Calculated properties

Within HSE06, K2 O7 Te2 (space group #74) is found to have a computed direct gap E$_{g}$^dir of 2.45 eV, a computed band gap including spin-orbit coupling of 2.28 eV and a computed direct band gap with SOC of 2.46 eV.

Within r2SCAN+rVV10, Ba6 I2 Se3 (space group #12) is found to have an average Bader volume of Ba of 34.2 Å^3, an average Bader volume of Se of 43.4 Å^3 and an average Bader volume of I of 51.7 Å^3.

Fe2 O3 Pr2 S2 (space group #139) was studied in r2SCAN, where its n(Pr 5d) per atom summed over filled states equals 1.3, its occupied Pr 5d band center relative to the valence band maximum equals -3.90 eV, its n(Fe 3d) per atom summed over filled states equals 6.3, its occupied Fe 3d band center relative to the valence band maximum equals -3.09 eV, its n(O 2p) per atom summed over filled states equals 4.9 and its occupied O 2p band center relative to the valence band maximum equals -3.95 eV.

Bi1 F6 Ni1 (space group #149) was studied in r2SCAN+U, where its total magnetic moment per atom equals 0.14 μB/atom.

Within r2SCAN, Pd8 Ru1 (space group #139) is found to have a n(Ru 4d) per atom summed over filled states of 6.9, a centroid of the occupied Ru 4d PDOS (E$_{F}$ = 0) of -2.93 eV, a n(Pd 4d) per atom summed over filled states of 9.3 and a centroid of the occupied Pd 4d PDOS (E$_{F}$ = 0) of -2.72 eV.

Pd1 Ru1 Si2 Y1 (space group #119) was studied in r2SCAN, where its Pd-site V$_{zz}$ equals 1.31 ×10²¹ V/m², its EFG asymmetry parameter η at the Pd site equals 0.00, its unsigned quadrupole coupling constant (QCC) of Pd equals 20.8 MHz, its maximum palladium nuclear quadrupole resonance (NQR) frequency equals 6.25 MHz, its Si-site V$_{zz}$ equals -1.63 ×10²¹ V/m² and its EFG asymmetry parameter η at the Si site equals 0.09.

Within r2SCAN+rVV10, C$_{6}$H$_{5}$O$_{7}$PSSn$_{2}$ (space group #2) is found to have an electron band mass of 3.70 m0.

Within r2SCAN, Ir1 Sb1 Sc4 (space group #11) is found to have a Sb-site V$_{zz}$ of 15.7 ×10²¹ V/m², an EFG asymmetry parameter η at the Sb site of 0.21, an unsigned quadrupole coupling constant (QCC) of Sb of 206 MHz and a maximum antimony nuclear quadrupole resonance (NQR) frequency of 61.2 MHz.